Simulation summary

Calculations on iron tetrapolyvanadate (P2_1/c, No. 14) with r2SCAN+U yield a mean Bader basin volume (Fe) of 7.5 Å³, a mean Bader basin volume (V) of 7.7 Å³ and a mean Bader basin volume (O) of 16.5 Å³.
With r²SCAN, we obtain for CaFe2Al3 (Cmcm, No. 63) a mean Bader basin volume (Ca) of 15.1 Å³, a mean Bader basin volume (Fe) of 23.0 Å³ and a mean Bader basin volume (Al) of 14.8 Å³.